Compound, Symmetry, Case, Method, Remark, Result
wurtzite GaN, No. 186, "zinc substitutional on gallium, charge 0, spin 1/2, about Cs symmetry, nucleus: N with 3 Ga at 1.91 to 1.93 Å and 1 Zn at 1.99 Å, 3.32 Å from the atom with the most spin, mean of 2 alike", r²SCAN on HSE06 geometries, -, ¹⁴N nuclear quadrupole coupling constant -0.84 MHz; net spin within the atom's Voronoi cell 0.052 electrons
beta-Si3N4, -, "nitrogen vacancy neighboring an aluminum substitutional on silicon, charge +1, spin 1/2, on the N site with 3 Si at a mean 1.73 Å, about Cs symmetry, nucleus: N with 3 Si at 1.69 to 1.76 Å, 1.69 Å from the atom with the most spin, mean of 2 alike, the higher in isotropic coupling's size of 2 such", r²SCAN on HSE06 geometries, this charge is never the stable one, ¹⁴N nuclear quadrupole coupling constant -2.17 MHz; net spin within the atom's Voronoi cell 0.031 electrons
w-AlN, -, "nitrogen on the aluminum site, charge +1, spin 1/2, about Cs symmetry, nucleus: N with 3 N at 1.44 to 1.45 Å, part of the defect and with the most spin", r²SCAN on HSE06 geometries, -, ¹⁴N nuclear quadrupole coupling constant -5.05 MHz; net spin within the atom's Voronoi cell 0.515 electrons
Si2N2O, No. 36, "silicon–nitrogen divacancy, charge +1, spin 1, about C1 symmetry, nucleus: N with 2 Si at 1.72 Å, with the most spin", r²SCAN on HSE06 geometries, -, ¹⁴N nuclear quadrupole coupling constant 5.24 MHz; net spin within the atom's Voronoi cell 0.837 electrons
h-BN, -, "oxygen substitutional on nitrogen, at the measured lattice, charge 0, spin 1/2, about Cs symmetry, nucleus: N with 3 B at 1.43 to 1.46 Å, 3.88 Å from the atom with the most spin, mean of 2 alike", r²SCAN on HSE06 geometries, "the sign means little, as η is near 1", ¹⁴N nuclear quadrupole coupling constant -0.12 MHz
diamond cubic Si, No. 227, "interstitial oxygen neighboring interstitial nitrogen, charge 0, spin 1/2, about Cs symmetry, nucleus: N with 3 Si at 1.72 to 1.75 Å, part of the defect, 1.72 Å from the atom with the most spin", r²SCAN on HSE06 geometries, this charge is never the stable one, ¹⁴N nuclear quadrupole coupling constant -2.08 MHz; net spin within the atom's Voronoi cell 0.021 electrons